First-principles data

gas-phase reaction Zn(N(CH3)2)(C2H5) → Zn(C2H5) + N(CH3)2 / a collision-limit estimate on CCSD(T)//PBE0-D3(BJ) with Lindemann falloff (remark: not checked against measurements) / upper-limit log10 k (k in s⁻¹) at 300 °C with 100 Pa of N2 as bath gas: -8.9